GGA-PBEsol gives Sr4As2HBr in R-3m, No. 166 a volume of 29.0 Å³ per atom.
GGA-PBEsol gives the scandium molybdenum carbide Sc2MoC2 in C2/c, No. 15 a volume of 13.7 Å³ per atom.
LDA gives the lutetium tantalum carbide LuTaC2 in R-3m, No. 166 a volume of 12.0 Å³ per atom.
r²SCAN gives the copper titanium sulfide Cu2TiS3 in C2/m, No. 12 a volume of 17.1 Å³ per atom.
r²SCAN gives Rb2GeCl5Br in I4mm, No. 107 a volume of 28.6 Å³ per atom.
AM05 predicts that Sr2CuPdAl6 in Amm2 has a volume of 20.2 Å³ per atom.
LDA gives Ca4Cu4SbAs3 in I4mm, No. 107 (at 20 GPa) a volume of 15.9 Å³ per atom.
r²SCAN gives the calcium zinc phosphide Ca3Zn2P4 in C2/m, No. 12 a volume of 20.3 Å³ per atom.
r²SCAN gives Cs5F4I in C2/m, No. 12 a volume of 34.1 Å³ per atom.
GGA-PBEsol predicts that CaLaTeSe in R3m has a volume of 28.8 Å³ per atom.
HSE12s predicts that the hafnium molybdenum nitride Hf3MoN4 in I4/mmm, No. 139 has a volume of 11.2 Å³ per atom.
r²SCAN predicts that HgSb2Se2Cl2 in C2/m, No. 12 (+2.4% biaxial strain in the (001) plane) has a volume of 30.2 Å³ per atom.
PET-OMat-S (machine-learned potential) gives intermetallic ZrTiTa2Mo6 in Amm2, No. 38 (-0.5% biaxial strain in the (001) plane) a volume of 16.8 Å³ per atom.
HSE06+D3 predicts that the lithium tin bromide Li2SnBr6 in R-3, No. 148 (at 4 GPa) has a volume of 23.0 Å³ per atom.
GGA-PBEsol gives Ga6AlAs7 in I-4m2 a volume of 22.7 Å³ per atom.
GGA-PBEsol gives the scandium zirconium nitride ScZrN in P-6m2, No. 187 (-0.75% biaxial strain in the (11-20) plane) a volume of 15.3 Å³ per atom.